Computed values

* Al3ScC3 [P6_3/mmc]: GGA-PBEsol (remark: without LO-TO splitting) highest zone-center phonon 784 cm⁻¹
* NiCoTa4 [Cmme]: r²SCAN density of states within about 0.4 eV of the Fermi level 0.855 states/eV per atom
* cubic double perovskite TaPb2ScO6: GGA-PBEsol electron effective mass 0.27 electron masses
* ReW3O12 [I4mm]: GGA-PBEsol formation energy -2.06 eV per atom
* TaFeSr2O6 [Fm-3m]: SCAN magnetic moment 0.50 μB per atom
* Al4RhCoIr [Amm2], -1% biaxial strain in the (001) plane: GGA-PBEsol computed band gap 0.00 eV
* Pr2Ru2Al2C [C2/m]: PET-OMat-S (machine-learned potential) bulk modulus 88 GPa
* C10H6Tl2F4N4 [C2/m]: r²SCAN+D3(BJ) lattice constant c 6.740 Å, density 3.480 g/cm³, mean distance to the nearest neighbour 1.377 Å, β of the conventional cell 91.08 °, shortest distance from N to its first shell of neighbours 1.332 Å, longest distance from N to its first shell of neighbours 1.359 Å